[PET-MAD scaled to r²SCAN+rVV10, in a cluster expansion on structures that the potential relaxed and DFT didn't] chalcopyrite ZnGeAs2 (I-42d): critical temperature for disordering = 1625 K, complete disordering temperature (MLIP-based cluster expansion, scaled to DFT) = 1681 K, fractional antisite occupancy at 1000 K from a cluster expansion fitted to a machine-learning interatomic potential and scaled to DFT = 0.0 %, E_ord (MLIP-CE, scaled to DFT) = 85 meV atom⁻¹